{"formula": "NiKFr2F6", "sg": "I4/mmm", "xc": "DFT (PBEsol)", "largest spin moment on one atom [μB]": 0.754}
{"formula": "Ir2Sc12Te3Se", "sg": "P-6", "xc": "PET-OMAD-S (machine-learned potential)", "volume [Å³ per atom]": 20.9}
{"formula": "Cu2SiSe3", "sg": "Imm2", "case": "(010)-oriented surface, 11.5 Å film", "xc": "DFT (r2SCAN)", "mean distance to the nearest neighbour [Å]": 2.289, "distance between the film's outermost nuclei [Å]": 9.718, "shortest distance between two atoms [Å]": 2.228}
{"formula": "zirconium silicate", "sg": "Pmn21", "xc": "MS2", "remark": "doubtful: it includes the strain energy of another functional's geometry", "formation energy [eV per atom]": -2.77, "experimental value": "ZrSiO4 (zircon, I41/amd): formation enthalpy = -2033.4 kJ/mol, or -3.5125 eV/atom (298 K)"}
{"formula": "NiAs-type titanium monosulfide", "case": "(11-20)-oriented surface, 4.8 Å film", "xc": "MACE-MPA-0 (machine-learned potential)", "surface energy [J/m²]": 1.11}
{"formula": "NiCo3", "sg": "I4/mmm", "xc": "EAM (force field)", "elastic constant C44 [GPa]": 105.5, "Poisson's ratio (Hill average)": 0.333, "longitudinal speed of sound in a polycrystal [km/s]": 5.493, "transverse speed of sound in a polycrystal [km/s]": 2.749, "elastic Debye temperature [K]": 411.5}
{"formula": "Mg2CaS3", "sg": "P-3m1", "case": "(11-20)-oriented surface, 9.4 Å film", "xc": "hybrid DFT (HSE06)", "ionization energy [eV]": 5.27}
{"formula": "NbBa5N4F2", "sg": "Amm2", "case": "O substitutional on N (ON) (4-fold site), 1 in 16", "xc": "hybrid DFT (HSE06)", "density of states within about 0.4 eV of the Fermi level [states/eV per atom]": 0.158}
{"formula": "Cu2MoBr6", "case": "Cl substituting for Br in a sheet, 1 in 24", "xc": "DFT (PBEsol)", "substitution energy [eV]": -0.30}
{"formula": "BiCu2LaO2Te2", "sg": "P4mm", "case": "neutral Te antisite on the Cu site (TeCu), 32-atom cell", "xc": "DFT (r2SCAN)", "mean outward shift of the defect site's first shell of neighbours [Å]": 0.218, "largest shift of a host atom [Å]": 1.057}
{"formula": "TeAsCl", "sg": "P3m1", "xc": "rVV10", "formation energy [eV per atom]": -0.44}
{"formula": "Zr2TiCu", "case": "(110) film, about 11 Å thick, with Ag for the outermost Cu", "xc": "DFT (PBEsol)", "density of states within about 0.2 eV of the Fermi level [states/eV per atom]": 1.161}
{"formula": "W3Mo2S6Se4", "sg": "Cm", "xc": "PET-OMat-S+D3(BJ) (machine-learned potential)", "formation energy [eV per atom]": -0.83}
{"formula": "Pt3In8Ga", "sg": "Pm-3m", "xc": "rev-vdW-DF2", "remark": "doubtful: it includes the strain energy of another functional's geometry", "formation energy [eV per atom]": -0.31}
{"formula": "Tl2FrCl3", "sg": "I4/mmm", "case": "neutral Fr-site vacancy (VFr), 30-atom cell, from the pure elements", "xc": "DFT (LDA)", "remark": "doubtful: it includes the strain energy of another functional's geometry", "formation energy [eV]": 4.76}
{"formula": "Nb3Au2", "sg": "I4/mmm", "case": "Mo substituting for Au, 1 in 10", "xc": "HSEsol", "density of states within about 0.4 eV of the Fermi level [states/eV per atom]": 0.520}